When Re replacing In in In1 Nb3 (Pm$\bar{3}$n, No. 223) (on 1 of 8 sublattice sites) is calculated with DFT-LDA (remark: doubtful: it includes the strain energy of another functional's geometry), the ΔE$_{sub}$ is -0.83 eV.
We ran hybrid DFT (HSE06) on Ge replacing In (site 1 of 4) in Ga3 In4 Sb7 (Cm, No. 8) (on 1 of 12 sublattice sites) (remark: doubtful) and found that its ΔE$_{sub}$ is 1.11 eV.
We ran r2SCAN+rVV10 on Pt substituting for Au in Au2Cu3 (P4/m) (1 in 12) (remark: doubtful: it includes the strain energy of another functional's geometry) and found that its ΔE$_{sub}$ is -0.44 eV.
When N substituting for O in CaCuO2 (P4/mmm) (1 in 16) is calculated with SevenNet-l3i5 (machine-learned potential), the ΔE$_{sub}$ is 4.01 eV.
When Ti substituting for Zr in Zr2MoFe3 (R-3m) (1 in 12) is calculated with N12 (remark: doubtful: it includes the strain energy of another functional's geometry), the ΔE$_{sub}$ is 0.14 eV.
When Zn replacing B in B1 La1 S3 (C2/m, No. 12) (on 1 of 8 sublattice sites) is calculated with r2SCAN+D4+SOC, the ΔE$_{sub}$ is 0.98 eV.
We ran r2SCAN+SOC on Tl substituting for In in Ir5InAl4 (P4/mmm) (1 in 4) (remark: doubtful: it includes the strain energy of another functional's geometry) and found that its ΔE$_{sub}$ is 1.44 eV.
When Cd replacing Zn in C2 Cr4 P1 Zn1 (P$\bar{6}$m2, No. 187) (on 1 of 4 sublattice sites) is calculated with DFT (r2SCAN) (remark: doubtful: the cells may be in different spin or electronic states, so their differences needn't come from the stated change), the ΔE$_{sub}$ is -1.01 eV.
We ran WC on S replacing F in F6 Pd1 Sr1 (R$\bar{3}$, No. 148) (on 1 of 24 sublattice sites) (remark: doubtful: it includes the strain energy of another functional's geometry) and found that its ΔE$_{sub}$ is 3.43 eV.
We ran PET-OMat-S (machine-learned potential) on Pb replacing Al in Al1 In2 P1 Sb2 (I$\bar{4}$m2, No. 119) (on 1 of 5 sublattice sites) and found that its ΔE$_{sub}$ is 0.89 eV.
We ran PET-OMat-S (machine-learned potential) on Co replacing Au in AuCu I (on 1 of 16 sublattice sites) and found that its ΔE$_{sub}$ is 1.00 eV.
When Pb replacing Ga in Ga2 Pt9 Ta1 (P4/mmm, No. 123) (on 1 of 8 sublattice sites) is calculated with hybrid DFT (HSE06) (remark: doubtful: it includes the strain energy of another functional's geometry), the ΔE$_{sub}$ is 1.53 eV.